## interstitial N2 in an amorphous In–Ga–Zn oxide with atomic ratio In:Ga:Zn = 1:3:2
HSE results
remark: a learned potential made the glass; not checked against measurements; a lower hop is often missed; one hop doesn't show how mobile it is
standard deviation over sites beside voids of the lowest single-hop barrier (charge 0, N2 moves to another place): 0.91 eV

## interstitial O2 molecule in InGaZnO4 (amorphous, 270 K/ps cooling)
HISS results
remark: a learned potential made the glass; not checked against measurements; it may sooner change its charge at most sites; a lower hop is often missed; one hop doesn't show how mobile it is
standard deviation over sites beside voids of the lowest single-hop barrier (charge 0, O2 moves to another place): 1.65 eV